| compound | case | method | remark | result |
|---|---|---|---|---|
| a-In–Ga–Zn–O with cation ratio In:Ga:Zn = 1:1:2 | H atom (neighbours Zn at 1.80 Å (which has 3 O), Zn at 1.83 Å (4 O); nearest O at 2.32 and 2.42 Å) with the most spin in its sphere at interstitial H (charge 0; as H on metal; nearest metals Zn at 1.8 Å, Zn at 1.8 Å, Ga at 2.5 Å, Zn at 2.9 Å and Zn at 3.0 Å) | r²SCAN | a learned potential made the glass; the structure isn't a minimum in HSE06; this form is never the stable one in HSE06 | local s spin magnetization inside the PAW sphere 0.200 electrons |
| gas-phase reaction PCl2(OMe) → PCl2 + OMe | - | ωB97M-V//PBE0-D3(BJ) | not checked against measurements | DH_298 (bond dissociation enthalpy) 364.6 kJ mol⁻¹; Δ_rG (298 K, 1 bar) 313 kJ mol⁻¹; Δ_rG (500 K, 1 bar) 277 kJ mol⁻¹; Δ_rG (700 K, 1 bar) 242 kJ mol⁻¹ |